First-principles data

formula & space group & functional & bulk modulus [GPa] \\
\hline
Cs1 F4 Sc1 & P4/mmm, No. 123 & r2SCAN+rVV10 & 51 \\
Na4Ti11O24 & P21/m & r2SCAN+rVV10 & 62 \\
shandite-type Ni$_{3}$Sn$_{2}$S$_{2}$ & R$\bar{3}$m, rhombohedral & r2SCAN & 82 \\
SrZr(BO$_{3}$)$_{2}$ & R$\bar{3}$, rhombohedral & r2SCAN+rVV10 & 115 \\